DFT results

the gas-phase dissociative electron attachment e⁻ + InF2(NH2) → InF2⁻ + NH2 / B2GP-PLYP-D3(BJ)//ωB97X-D3(BJ) (remark: not checked against measurements) / thermochemical onset at 0 K -0.35 eV
amorphous In-Ga-Zn oxide (In:Ga:Zn = 3:1:1), O atom (neighbours Ga at 1.86 Å (which has 4 O), Zn at 1.96 Å (3 O), Zn at 2.08 Å (4 O), In at 2.16 Å (5 O); 2.44 Å from the defect) at an O vacancy holding two H (charge 0; as two H on metals; the missing O was bonded to 2 In and 2 Zn; nearest metals Zn at 1.9 Å, In at 2.2 Å, Zn at 2.5 Å, In at 2.5 Å and Zn at 3.0 Å) / HSE06 on r²SCAN geometries (remark: such values missed their lab check; a learned potential made the glass) / ¹⁷O quadrupole coupling constant (C_Q) 2.82 MHz / EFG tensor asymmetry 0.24
clean molybdenum (110) surface, reaction [S]* + Mo(CO)6 → [S]Mo(CO)5* + CO at a full inhibitor layer of benzenethiol (bound by PhSH → C6H5* + S* + ½ H2; 2.0 per nm²), 1.54 nm² cell, gas at 10 Pa / transition-state theory on rev-vdW-DF2//r²SCAN+rVV10 (remark: not checked against measurements; an unconfirmed saddle; with estimated vibrations) / lg(r_net / s⁻¹) per site, competing pathways excluded, T = 150 °C -4.9 / lg(r_net / s⁻¹) per site, competing pathways excluded, T = 250 °C -4.7 / lg(r_net / s⁻¹) per site, competing pathways excluded, T = 350 °C -4.5
second intermediate in the aqueous cleavage of the Si-N bond of Si(NH2)2F-NHSiH3 (a cluster model of silicon nitride) by HF with HCl, 3 further explicit waters, etchant at 1 mol/L, its parts already together, associative path; at this point: adduct / B3LYP-D4/C-PCM / Si–N_LG distance (LG: leaving group) 1.845 angstrom